Task: estimate the r2SCAN result for Pd8SnSi2 (space group C2/m, #12).
Answer: 4d-projected electron count per Pd site in the occupied bands 9.3, band center ε_4d − E_F of occupied Pd states -3.18 eV, 5s-projected electron count per Sn site in the occupied bands 1.4, band center ε_5s − E_F of occupied Sn states -7.98 eV, 5p-projected electron count per Sn site in the occupied bands 2.6 and band center ε_5p − E_F of occupied Sn states -3.60 eV

Q: What does r2SCAN give for LaFe9Al4 (space group I4/mcm, #140)?
A: The 5d-projected electron count per La site in the occupied bands is 2.4, the band center ε_5d − E_F of occupied La states is -2.24 eV, the 4f-projected electron count per La site in the occupied bands is 0.2, the band center ε_4f − E_F of occupied La states is -1.54 eV, the 3d-projected electron count per Fe site in the occupied bands is 6.8 and the band center ε_3d − E_F of occupied Fe states is -2.54 eV.

Q: What does r2SCAN give for ZrTi2Ni9 (space group R-3m, #166)?
A: The 4d-projected electron count per Zr site in the occupied bands is 3.4, the band center ε_4d − E_F of occupied Zr states is -3.43 eV, the 3d-projected electron count per Ti site in the occupied bands is 2.9, the band center ε_3d − E_F of occupied Ti states is -2.84 eV, the 3d-projected electron count per Ni site in the occupied bands is 8.8 and the band center ε_3d − E_F of occupied Ni states is -2.35 eV.

Task: estimate the r2SCAN result for Cu8Ga2Si (space group C2/m, #12).
Answer: 3p-projected electron count per Si site in the occupied bands 3.4 and band center ε_3p − E_F of occupied Si states -4.50 eV

Q: What does r2SCAN give for Ti3FePd12 (space group P4/mmm, #123)?
A: The 3d-projected electron count per Ti site in the occupied bands is 2.6, the band center ε_3d − E_F of occupied Ti states is -2.68 eV, the 3d-projected electron count per Fe site in the occupied bands is 6.3, the band center ε_3d − E_F of occupied Fe states is -4.23 eV, the 4d-projected electron count per Pd site in the occupied bands is 9.3 and the band center ε_4d − E_F of occupied Pd states is -3.21 eV.

Task: estimate the r²SCAN+rVV10 result for FrAm2Cl8 (space group C2/m, #12).
Answer: 6d-projected electron count per Am site in the occupied bands 1.9, 5f-projected electron count per Am site in the occupied bands 6.1, band center ε_5f − E_F of occupied Am states -0.94 eV, 3p-projected electron count per Cl site in the occupied bands 5.3 and band center ε_3p − E_F of occupied Cl states -2.04 eV

Task: estimate the r2SCAN result for Y6Ni2Cu (space group Immm, #71).
Answer: 4d-projected electron count per Y site in the occupied bands 2.1, band center ε_4d − E_F of occupied Y states -1.46 eV, 3d-projected electron count per Ni site in the occupied bands 8.9, band center ε_3d − E_F of occupied Ni states -2.08 eV, 3d-projected electron count per Cu site in the occupied bands 9.7 and band center ε_3d − E_F of occupied Cu states -2.92 eV

Task: estimate the r2SCAN result for magnesium selenite (MgSeO3) (space group Pnma, #62).
Answer: 4p-projected electron count per Se site in the occupied bands 2.1, Se 4p-band center vs. VBM (occupied states) -4.64 eV, 2p-projected electron count per O site in the occupied bands 5.1 and O 2p-band center vs. VBM (occupied states) -2.51 eV

Q: What does r²SCAN+rVV10 give for Na2TlLaCl6 (space group R3, #146)?
A: The 3p-projected electron count per Cl site in the occupied bands is 5.6 and the Cl 3p-band center vs. VBM (occupied states) is -1.65 eV.

Task: estimate the r²SCAN+rVV10 result for C3H9Cl2CuNO2 (space group P21/c, #14).
Answer: 2p-projected electron count per N site in the occupied bands 2.8, N 2p-band center vs. VBM (occupied states) -4.61 eV, 1s-projected electron count per H site in the occupied bands 0.6, H 1s-band center vs. VBM (occupied states) -5.62 eV, 3d-projected electron count per Cu site in the occupied bands 9.3 and Cu 3d-band center vs. VBM (occupied states) -2.06 eV

Q: What does r²SCAN+rVV10 give for CsZnSbTe3 (space group Cmcm, #63)?
A: The 5p-projected electron count per Cs site in the occupied bands is 6.0, the band center ε_5p − E_F of occupied Cs states is -8.90 eV, the 3d-projected electron count per Zn site in the occupied bands is 10, the band center ε_3d − E_F of occupied Zn states is -7.07 eV, the 5s-projected electron count per Sb site in the occupied bands is 1.9 and the band center ε_5s − E_F of occupied Sb states is -8.79 eV.

Task: estimate the r2SCAN result for CoGaSn (space group I4/mmm, #139).
Answer: 3d-projected electron count per Co site in the occupied bands 8.1, band center ε_3d − E_F of occupied Co states -1.71 eV, 4s-projected electron count per Ga site in the occupied bands 1.1, band center ε_4s − E_F of occupied Ga states -7.28 eV, 4p-projected electron count per Ga site in the occupied bands 2.2 and band center ε_4p − E_F of occupied Ga states -5.00 eV

Q: What does r2SCAN give for KPt6AgB2 (space group P6/mmm, #191)?
A: The 3p-projected electron count per K site in the occupied bands is 6.0, the band center ε_3p − E_F of occupied K states is -13.65 eV, the 5d-projected electron count per Pt site in the occupied bands is 8.9, the band center ε_5d − E_F of occupied Pt states is -3.33 eV, the 4d-projected electron count per Ag site in the occupied bands is 9.9 and the band center ε_4d − E_F of occupied Ag states is -4.05 eV.

Q: What does r2SCAN give for CuGeSbO5 (space group C2/c, #15)?
A: The 3d-projected electron count per Cu site in the occupied bands is 9.7, the Cu 3d-band center vs. VBM (occupied states) is -0.93 eV, the 4s-projected electron count per Ge site in the occupied bands is 0.6, the Ge 4s-band center vs. VBM (occupied states) is -10.38 eV, the 4p-projected electron count per Ge site in the occupied bands is 1.0 and the Ge 4p-band center vs. VBM (occupied states) is -7.21 eV.

Q: What does r²SCAN+rVV10 give for TlAgHfSe3 (space group P21/m, #11)?
A: The 4p-projected electron count per Se site in the occupied bands is 4.6 and the Se 4p-band center vs. VBM (occupied states) is -2.74 eV.

Task: estimate the r2SCAN result for Ti5Au6Al (space group Immm, #71).
Answer: 3d-projected electron count per Ti site in the occupied bands 2.9, band center ε_3d − E_F of occupied Ti states -1.73 eV, 5d-projected electron count per Au site in the occupied bands 9.6, band center ε_5d − E_F of occupied Au states -5.34 eV, 3p-projected electron count per Al site in the occupied bands 2.8 and band center ε_3p − E_F of occupied Al states -4.27 eV

Task: estimate the r²SCAN+U result for RbCr(SO4)2 (space group P-3, #147).
Answer: 2p-projected electron count per O site in the occupied bands 4.9 and O 2p-band center vs. VBM (occupied states) -3.43 eV

Task: estimate the r2SCAN result for Zr3Ir5 (space group Cmmm, #65).
Answer: 4d-projected electron count per Zr site in the occupied bands 3.0, band center ε_4d − E_F of occupied Zr states -3.41 eV, 5d-projected electron count per Ir site in the occupied bands 8.0 and band center ε_5d − E_F of occupied Ir states -3.15 eV

Task: estimate the r2SCAN result for LaPt4ZnAl2 (space group R-3m).
Answer: 3d-projected electron count per Zn site in the occupied bands 10, band center ε_3d − E_F of occupied Zn states -7.67 eV, 3p-projected electron count per Al site in the occupied bands 2.3 and band center ε_3p − E_F of occupied Al states -4.05 eV

Q: What does r2SCAN give for Ca2Pt4AgSn3 (space group P-4m2, #115)?
A: The 5p-projected electron count per Sn site in the occupied bands is 3.0 and the band center ε_5p − E_F of occupied Sn states is -3.60 eV.

Q: What does r2SCAN give for Zr4AgSi4 (space group C2/m)?
A: The 4d-projected electron count per Zr site in the occupied bands is 3.2, the band center ε_4d − E_F of occupied Zr states is -2.11 eV, the 4d-projected electron count per Ag site in the occupied bands is 9.6, the band center ε_4d − E_F of occupied Ag states is -5.88 eV, the 3p-projected electron count per Si site in the occupied bands is 3.0 and the band center ε_3p − E_F of occupied Si states is -3.57 eV.

Task: estimate the r²SCAN+rVV10 result for C10H14 (space group P21/c, #14).
Answer: 2p-projected electron count per C site in the occupied bands 3.2, C 2p-band center vs. VBM (occupied states) -4.75 eV, 1s-projected electron count per H site in the occupied bands 0.7 and H 1s-band center vs. VBM (occupied states) -5.03 eV

Q: What does r²SCAN+rVV10 give for Sr2ZnBiSb (space group Cmc21)?
A: The 5s-projected electron count per Sb site in the occupied bands is 1.8, the Sb 5s-band center vs. VBM (occupied states) is -9.13 eV, the 5p-projected electron count per Sb site in the occupied bands is 4.8 and the Sb 5p-band center vs. VBM (occupied states) is -1.98 eV.

Q: What does r²SCAN+U give for strontium iron niobate (Sr2FeNbO6) (space group P21/c, #14)?
A: The 3d-projected electron count per Fe site in the occupied bands is 5.6, the Fe 3d-band center vs. VBM (occupied states) is -5.48 eV, the 4d-projected electron count per Nb site in the occupied bands is 2.6, the Nb 4d-band center vs. VBM (occupied states) is -3.69 eV, the 2p-projected electron count per O site in the occupied bands is 5.1 and the O 2p-band center vs. VBM (occupied states) is -2.18 eV.